Simulation summary

- Sr$_{3}$AsN [Cmcm]: DFT-HSE06 computed energy gap 0.3 eV
- Ho2ZnTiO6 [Pmc21]: DFT-r2SCAN mass per unit volume 7.11 g/cc, energy relative to the most stable decomposition products 18 meV atom⁻¹
- Zr2BS [P63/mmc]: PBEsol, Reuss's bound at 300 K PBEsol-calculated K$_{Reuss}$ at 300 K 149 GPa
- AlPtMg [P4/nmm]: DFT-r2SCAN net magnetization 0.0 μB/atom
- AlMo$_{3}$Zr$_{2}$ [P6$_{3}$/mmc]: DFT-r2SCAN volume 18 Å3/atom
- K2ThWO6 [Fm-3m]: DFT-r2SCAN volume 15 Å3/atom
- InHgPt [F$\bar{4}$3m]: DFT-r2SCAN E$_{form}$ -0.3 eV/atom
- Hg$_{2}$O [P$\bar{3}$m1]: r2SCAN+rVV10 energy width of the hyperbolic regime 0.00 eV, chroma in the L*a*b* color space 6, L* colour parameter 71, a* 0.00, CIELAB yellow-blue coordinate b* -6, minimum principal-axis plasma energy ħω_p,min 3.53 eV
- SnO [C2/c]: DFT-r2SCAN electron effective mass m* 0.35 mₑ
- CaN$_{8}$ [I4/mmm]: DFT-r2SCAN highest Γ-point phonon frequency without LO–TO splitting 2229 cm^-1, min. optical phonon freq. 79 cm^-1, RMS phonon frequency 825 cm^-1
- SrGeF$_{4}$ [P4/nmm]: DFT-r2SCAN optical dielectric constant calculated with r2SCAN 2.82
- Cd$_{2}$MgTeO$_{6}$ [R3]: DD-r2SCANH with spin-orbit coupling computed energy gap 4.3 eV